| compound | system | theory | remark | result |
|---|---|---|---|---|
| wurtzite magnesium telluride | Nd at the Mg position (NdMg), in the growth limit that most favours this defect | r²SCAN+rVV10 with HSE06 band edges | further charges may be stable | formation energy (charge +1, Fermi level at VBM) -0.79 eV; formation energy (charge 0, Fermi level at VBM) 1.65 eV; formation energy (charge -1, Fermi level at VBM) 5.35 eV; formation energy (charge -2, Fermi level at VBM) 9.09 eV |
| defect chalcopyrite zinc aluminum telluride | Al-on-Zn antisite defect (AlZn), in the growth limit that most favours this defect | r²SCAN+rVV10 with HSE06 band edges | - | formation energy (charge +1, Fermi level at VBM) -1.17 eV; formation energy (charge -1, Fermi level at VBM) 3.09 eV |